{"formula": "Co6Fe2MnSi3", "sg": "I4/mmm", "case": "Mn_Co× (next to 2 Fe, 2 Mn and 4 Si), 24-atom cell", "xc": "DFT (PBE)", "average outward movement of the atoms coordinating the defect site [Å]": -0.006, "largest atomic shift in the host crystal [Å]": 0.013}
{"formula": "SiTi", "sg": "Cmmm", "case": "(010) face, 12.4 Å film", "xc": "DFT (PBEsol)", "average nearest-neighbour interatomic distance [Å]": 2.617, "vertical distance between the film's topmost and bottommost nuclei [Å]": 10.44, "shortest interatomic distance [Å]": 2.616}
{"formula": "AuNi2Sn", "sg": "Cmcm", "case": "(001) face, 4.3 Å film", "xc": "DFT (PBE)", "electronic density of states near the Fermi level (within about 0.2 eV) [states/eV per atom]": 0.745}
{"formula": "TiTaGeSi3", "sg": "C2", "case": "(100) surface, 4.3 Å film", "xc": "DFT (PBE)", "electronic density of states near the Fermi level (within about 0.2 eV) [states/eV per atom]": 0.495}
{"formula": "MgZn4O5", "sg": "R3m", "case": "N substituting for O (site 4 of 5), 20% N", "xc": "DFT (PBEsol)", "total spin magnetic moment of the cell [μB]": 0.951, "maximum local spin moment [μB]": 0.596}
{"formula": "RuIr", "sg": "P-3m1", "case": "(10-11) surface, 9.1 Å film", "xc": "DFT (PBE)", "remark": "doubtful: it includes the strain energy of another functional's geometry", "specific surface energy [J m⁻²]": 3.50}
{"formula": "TiFe", "case": "(110) film, about 12 Å thick, with Ru for the outermost Fe", "xc": "AM05", "work function Φ [eV]": 4.36}
{"formula": "WO3", "sg": "Pm-3m", "case": "neutral H interstitial, 32-atom cell", "xc": "DFT-LDA", "remark": "doubtful: the moment doesn't fit the electron count, so bands are partly filled on this k-mesh", "total spin magnetic moment of the cell [μB]": 0.891, "maximum local spin moment [μB]": 0.313}